Q: What does DD-r²SCAN give for Al on Si's site next to interstitial Co in diamond cubic Si (space group Fd-3m) (in its lowest form at each charge)?
A: The relaxation volume of the defect with charge 0 is 7.3 Å^3, the slope of the defect formation energy versus biaxial strain in the (001) plane (tensile positive) for charge state 0 is -57 meV/%, the rate of change of the formation energy with uniaxial-stress tensile strain along [110], q = 0, lowest value over orientations is -35 meV/% and the dE_f/dε for uniaxial stress ∥ [110] (ε > 0 in tension, q = 0, max. over orientations) is -18 meV/%.

Q: What does LAK on r²SCAN geometries give for a Ga atom (bonded to 4 O; to 5 O without the defect; 2.09 Å from the defect) at an O vacancy holding one H (charge +1; as H on metal; the missing O was bonded to 1 In, 1 Ga and 2 Zn; nearest metals Zn at 2.1 Å, Ga at 2.1 Å, In at 2.1 Å, Zn at 2.3 Å and Zn at 3.3 Å) in amorphous InGaZnO4 (remark: such values missed their lab check; a learned potential made the glass)?
A: The gallium-71 quadrupolar coupling C_Q is -22.8 MHz.

Task: estimate the DFT-r2SCAN result for interstitial H near the interface of SiO2 on Si0.75Ge0.25(110) strained to Si (0.1 Å into the Si0.75Ge0.25 from interface 2, bonded to 1 O at charge +1, bonded to 1 Si at charge -1, Fermi level at the VBM of Si0.75Ge0.25, against H2 molecules) (remark: one site in one model; its depth differs with its charge; not checked against measurements).
Answer: formation energy, charge state +1 0.90 eV

Q: What does HSE06 on r²SCAN geometries give for an O atom (bonded to 3 In and 1 Ga; 3.88 Å from the defect) at an O vacancy (charge +2; the missing O was bonded to 3 In and 1 Zn; nearest metals In at 2.2 Å, In at 2.2 Å, In at 2.4 Å, Zn at 2.9 Å and In at 3.6 Å) in amorphous In-Ga-Zn-O (In:Ga:Zn = 2:1:1) (remark: such values missed their lab check; a learned potential made the glass; includes a lasting rearrangement of the glass)?
A: The ¹⁷O quadrupole coupling constant (C_Q) is 1.79 MHz.

Q: What does transition-state theory on ωB97M-V//PBE0-D3(BJ) give for the gas-phase reaction TaCl4(NiPr2) → TaHCl4 + iPrN=CMe2 (remark: not checked against measurements; the saddle lies below the separated products)?
A: The common logarithm of the unimolecular rate coefficient in the high-pressure limit (s⁻¹), 200 °C is -7.0, the common logarithm of the unimolecular rate coefficient in the high-pressure limit (s⁻¹), 300 °C is -3.5 and the common logarithm of the unimolecular rate coefficient in the high-pressure limit (s⁻¹), 400 °C is -1.0.

Task: estimate the r²SCAN+rVV10 result for the etch step *Al + *OH + HBr(g) → *Al-Br + H2O(g) (HBr turning OH into H2O; once the site has reacted with 1 HBr) on clean α-Al2O3(0001) surface (cell area 1.37 nm²).
Answer: new Al-Br bond length in the product 2.28 Å

Task: estimate the B3LYP-D4/C-PCM result for aqueous Si(NHSiH3)3-NH2 (before any attack on the bond shown by the dash).
Answer: Si–N distance to the leaving group 1.716 Å

Task: estimate the HSE06 on r²SCAN geometries result for an O atom (neighbours Ga at 1.88 Å (which has 4 O), Zn at 2.03 Å (3 O), Zn at 2.06 Å (4 O), Zn at 2.34 Å (5 O); 2.49 Å from the defect) at an O vacancy holding one H (charge +1; as H on metal; the missing O was bonded to 1 Ga and 3 Zn; nearest metals Zn at 1.7 Å, Zn at 1.9 Å, Zn at 2.2 Å, Ga at 2.9 Å and Zn at 2.9 Å) in amorphous In-Ga-Zn-O (In:Ga:Zn = 1:3:6) (remark: such values missed their lab check; a learned potential made the glass).
Answer: ¹⁷O quadrupole coupling constant (C_Q) -4.55 MHz and EFG tensor asymmetry 0.69

Task: estimate the ωB97M-V//r²SCAN+rVV10 with a CCSD(T) cluster correction result for the reaction O-H* + AlCl3 → O-AlCl2* + HCl (first ligand exchange) on SiO2(101) surface (α-cristobalite) bearing 4.9 OH/nm² as single silanols (1.63 nm² supercell) (remark: r2SCAN+rVV10 missed its lab check on barriers; a lower path may exist).
Answer: E_a (relative to the adsorbed state) 0.63 eV, E_TS − E(separated reactants) -1.04 eV, activation energy of the reverse reaction starting from the adsorbed products 0.64 eV and overall reaction barrier, maximum energy rise from any state to a subsequent state, including product desorption 0.70 eV

Q: What does CCSD(T)//ωB97X-D3(BJ) give for S atom loss from gaseous ReS2 to form ReS (remark: not checked against measurements; some of this molecule's thresholds have a large triples correction; a ground state's spin is unsure)?
A: The bond dissociation energy at 0 K is 5.07 eV.

Q: What does DD-PBE0 give for vacant O site in amorphous In–Zn oxide (In:Zn = 1:2) (simulation cell of 156 atoms, sample ID 6, Fermi level at the conduction band bottom, energies vs. ½O2) (remark: a learned potential made the glass; not checked against measurements; the highest saddle's energy is only estimated)?
A: The E_f + E_m (lowest formation energy, long-range migration barrier), q = +2 is 4.04 eV.

Q: What does detailed balance with unit sticking on r²SCAN+rVV10//rev-vdW-DF2 give for MoO2I2 adsorbed on Mo(110) (remark: the same calculation in rev-vdW-DF2 missed its lab check on binding energies)?
A: The common logarithm of the desorption rate coefficient k_des in s⁻¹ at 200 °C is -55.2, the common logarithm of the desorption rate coefficient k_des in s⁻¹ at 300 °C is -42.3 and the common logarithm of the desorption rate coefficient k_des in s⁻¹ at 400 °C is -33.3.

Task: estimate the r²SCAN+rVV10 on rescaled r²SCAN geometries result for P trapped at a vacancy of Cu in CuAl2 (space group I4/mcm) (P next to 2 Cu and 8 Al, including the vacancy's formation, P taken from PH3 with release of H2, removed Cu referred to the pure element) (remark: not checked against measurements).
Answer: solution energy E_sol excluding zero-point energy 0.84 eV and energy of solution corrected for zero-point vibrations using r2SCAN frequencies 0.64 eV

Task: estimate the r²SCAN+rVV10 result for the etch step *WBr2 + *Br → WBr3(g) (the W is an adatom, and takes Br from the terrace) on W(110) at a terrace loading of 3.5 Br/nm² (1.13 nm² supercell) (remark: not checked against measurements).
Answer: ΔE to the adsorbed final state, prior to desorption 0.93 eV

Task: estimate the DD-r²SCAN result for Mo_Al in wurtzite AlN (ground-state configuration in each charge state) (remark: not checked against measurements).
Answer: relaxation volume at charge -1, Fermi level at the top of the valence band 9.6 Å^3, charge-state -1 relaxation volume, Fermi level pinned to the conduction band edge 2.6 Å^3, change in formation energy per unit tensile biaxial strain in the (001) plane for charge state -1 with the Fermi level at the valence band maximum -356 meV/%, strain derivative of the defect formation energy for uniaxial stress along [100] (tensile strain positive), charge state -1, E_F at the VBM, minimum over defect orientations -145 meV/% and maximum strain derivative of the defect formation energy over orientations, uniaxial tension along [100], charge state -1, Fermi level at the VBM -118 meV/%

Task: estimate the ωB97X-D3(BJ) result for gaseous Ga(OH2)⁺ (singlet, cation of: aquagallium).
Answer: Ga–O distance 2.236 Å

Task: estimate the r²SCAN+rVV10//rev-vdW-DF2 result for the reaction Ru(cyclo[CCH2CH2CHCHCH2CH2CH])(CH2CHCH2)2* → Ru(CH2CHCH2)2* + cyclo[CCH2CH2CHCHCH2CH2CH]* on Ru(0001) (remark: the same calculation in rev-vdW-DF2 missed its lab check; the barrier may be far too high, as the path may not begin at the reactant's lowest pose).
Answer: activation energy from the adsorbed reactant 0.80 eV

Task: estimate the PBE0-D4//rev-vdW-DF2 result for solid Ru(C5Me5)(CO)2Cl (molecular crystal, space group P21/c, 4 formula units per primitive cell) (remark: the same calculation in rev-vdW-DF2 missed its lab check on differences between like compounds).
Answer: static sublimation energy without vibrational contributions 104.7 kJ/mol, estimated sublimation enthalpy ΔH_sub at 298 K (static ΔE_sub − 2RT) 99.7 kJ/mol and D4 contribution to ΔE_sub (static) 91.0 kJ/mol

Q: What does DFT-HSE06 give for V_O+NH near the interface of amorphous HfO2 on amorphous InGa3Zn2O8 (distance from interface 1 into the amorphous InGa3Zn2O8: 0.7 Å) (remark: one site in one model; a metastable level; the passivant doesn't stay bonded at the defect; this method missed its lab check)?
A: The Fermi level above the amorphous InGa3Zn2O8 VBM at which charge states +1 and 0 have equal formation energy is 1.33 eV.

Q: What does LC-ωPBE-D3(BJ)/SMD//B3LYP-D4 give for the aqueous cleavage of the Si-N bond of Si(NH2)3-NHSi(OH)3 (a cluster model of silicon nitride) by water (helped by H3PO4) (3 further explicit waters, etchant at 1 mol/L, associative path) (remark: this method missed its lab check; probably overstates the barrier, as another protonated group would leave first; another path, with a much lower barrier, may be taken instead; ωB97M-V's Si-N barriers are far below those from measured etch rates)?
A: The effective activation Gibbs energy at 25 °C (maximum rise above the lowest preceding minimum, reactants and off-path minima included) is 99.3 kJ/mol and the log10 k (Eyring, per bond, k in s⁻¹, 25 °C, 1 M etchant) is -4.6.

Q: What does DFT-PBEsol give for Vac_Si in fluorite-type NiSi2 (remark: not checked against measurements)?
A: The hydrostatic strain-induced shift in formation energy at ΔV/V = -1.5% is -132 meV, the hydrostatic strain-induced shift in formation energy at ΔV/V = +1.5% is 121 meV, the change in defect formation energy at -2% biaxial strain in the (001) plane is -60 meV, the change in defect formation energy at +2% biaxial strain in the (001) plane is 155 meV, the formation energy change ΔE_form (uniaxial stress ∥ [100], -1% strain) is -7 meV and the formation energy change ΔE_form (uniaxial stress ∥ [100], +1% strain) is 21 meV.

Q: What does transition-state theory on ωB97M-V//r²SCAN+rVV10 give for the reaction O-H* + HfCl4 → O-HfCl3* + HCl at a full inhibitor layer of bis(dimethylamino)dimethylsilane (bound by SiMe2(NMe2)2 + H* → SiC4H12N* + C2H7N; 1.7 per nm²) on non-crystalline HfO2 with 6.7 surface OH groups per square nanometer (1.19 nm² supercell, gas pressure 10 Pa) (remark: not checked against measurements; one patch of a glass that a learned potential made; other bonds change too; with estimated vibrations)?
A: The log10 of the net turnover frequency in s⁻¹ at 150 °C, neglecting competing reactions is -6.0, the log10 of the net turnover frequency in s⁻¹ at 250 °C, neglecting competing reactions is -2.4 and the log10 of the net turnover frequency in s⁻¹ at 350 °C, neglecting competing reactions is 0.1.

Q: What does r²SCAN+rVV10//rev-vdW-DF2 give for Ir(CH2CHCH)* dissociation into Ir* and CH2CHCH* on Si-terminated IrSi(011) (b < a < c setting) (remark: the same calculation in rev-vdW-DF2 missed its lab check; the surface itself rearranges)?
A: The activation energy from the adsorbed reactant is 1.40 eV.

Q: What does r²SCAN ΔSCF give for an O atom (bonded to 2 Al at 1.74 to 1.79 Å and 1 Ta at 2.09 Å; 1.9 Å into the amorphous Al2O3 from the electrode's outer plane) in a stack of a-Al2O3 between two TaN(001) contacts (4.8 extra O/nm²) (remark: atoms' shifts narrowly missed their lab check; one small model of the interface; the stack has a lower, rebuilt form; the shift's zero is unsure by a few tenths of an eV)?
A: The O 1s CLS vs. mean BE in a-Al2O3 at 3–5.5 Å from the metal is -0.42 eV.